compound, system, theory, remark, result
free-standing (010) slab of monoclinic (P21/c) Hf0.5Zr0.5O2 with 6 cation layers, "alternating Hf/Zr planes, under -3% in-plane biaxial strain, no adsorbates", r²SCAN+rVV10, not checked against measurements, "distance between cation planes 1 and 2, counting from the side with the higher vacuum potential 2.466 Å; distance between cation planes 2 and 3, counting from the side with the higher vacuum potential 2.716 Å; distance between cation planes 3 and 4, counting from the side with the higher vacuum potential 2.645 Å; distance between cation planes 4 and 5, counting from the side with the higher vacuum potential 2.712 Å; distance between cation planes 5 and 6, counting from the side with the higher vacuum potential 2.473 Å"
free-standing (-101) slab of monoclinic (P21/c) HfO2 with 8 cation layers, "biaxially strained by +1.5%, no adsorbates", r²SCAN+rVV10, not checked against measurements, "interlayer spacing between cation layers 1 and 2 (numbered from the surface, averaged over both faces) 1.684 Å; interlayer spacing between cation layers 2 and 3 (numbered from the surface, averaged over both faces) 1.823 Å; interlayer spacing between cation layers 3 and 4 (numbered from the surface, averaged over both faces) 1.968 Å; interlayer spacing between cation layers 4 and 5 (numbered from the surface, averaged over both faces) 1.857 Å"
free-standing (001) slab of monoclinic (P21/c) ZrO2 with 4 cation layers, "in-plane lattice: relaxed, reference area: as cut, surfaces: bare", r²SCAN+rVV10, "not checked against measurements; the film left that phase as it relaxed, and what it became depends on the search", "interlayer spacing between cation layers 1 and 2 (numbered from the surface, averaged over both faces) 2.442 Å; interlayer spacing between cation layers 2 and 3 (numbered from the surface, averaged over both faces) 2.886 Å"